First-principles data

K$_{3}$SbO$_{4}$ (No. 13), Cs atom occupying a K lattice site (CsK) (site 2 of 3), 1 in 12 by HSE06@PBE => computed widest band gap in the vicinity of the Fermi level 3.508 eV, computed gap between the highest occupied and lowest unoccupied levels 3.508 eV
Al$_{2}$Cu (No. 10) by PBEsol => electronic DOS in a window of about ±0.4 eV centered on the Fermi energy 0.316 states/eV per atom
Ca2MgPbGe2 (P-4m2) by PBE => atomic volume 28.5 Å3/atom
ZnCdCu$_{2}$F$_{8}$ (No. 97) by SevenNet-0 (machine-learned potential) => enthalpy of formation -1.82 eV/atom
Ba4ZrSnHf2O12 (I4/mmm) by PBE => crystal density 7.305 g/cm³, average nearest-neighbor distance 2.272 Å, a-axis length 5.946 Å, length of lattice vector c 16.82 Å, mean Zr–neighbor distance (6 nearest neighbors) 2.110 Å, mean Sn–neighbor distance (6 nearest neighbors) 2.101 Å
CsKSnCl$_{6}$ (No. 216) by PBE+D3 (remark: doubtful: it includes the strain energy of another functional's geometry) => enthalpy of formation -1.67 eV/atom
CdScInSe4 (P222) by MACE-MPA-0 (machine-learned potential) => G$_{H}$ 10.96 GPa, Hill-averaged Young's modulus 28.41 GPa, largest normal-mode wavenumber at the simulation cell's Brillouin-zone center 234.8 1/cm, mixing enthalpy with respect to P$\bar{4}$2m CdIn$_{2}$Se$_{4}$ and P$\bar{4}$2m CdSc$_{2}$Se$_{4}$ 17.73 meV per atom, Poisson's ratio ν$_{H}$ in the Hill approximation 0.296, longitudinal acoustic velocity (polycrystalline average) 2.888 km/s
MgZn$_{2}$S$_{3}$ (No. 156), under +1% of biaxial strain in the (0001) plane ({111} on the underlying cubic axes) by HSE06@PBE => computed widest band gap in the vicinity of the Fermi level 3.642 eV, computed gap between the highest occupied and lowest unoccupied levels 3.642 eV
CaCO (No. 107), (1 0 0)-oriented surface, 3.6 Å film by PBEsol => E$_{vac}$ − E$_{F}$ 3.06 eV
BaPbCaWO$_{6}$ (No. 82) by PBEsol => enthalpy of formation -2.46 eV/atom
CsCuCl$_{2}$Br (No. 63), (1 0 0)-oriented surface, 14.5 Å film by r2SCAN+D3(BJ)-ATM => electronic DOS in a window of about ±0.2 eV centered on the Fermi energy 0.384 states/eV per atom, DOS spin polarization near E$_{F}$ -99.01 %, maximum atom-resolved spin moment 0.605 Bohr magnetons
PbBi (No. 123), (1 1 0)-oriented surface, 4.9 Å film by PBE (remark: doubtful: it includes the strain energy of another functional's geometry) => γ$_{surf}$ 0.25 J/m²